First-principles data

formula, case, functional, remark, length of the shortest adsorbate-to-surface C-Hf bond [Å], largest Δr(Si–C) upon adsorption [Å]
SiMe4 adsorbed on bare monoclinic HfO2(001), "coverage 0.95 per nm², intact", r2SCAN+rVV10, "the surface is metastable, as it has a lower form", 2.75, 0.029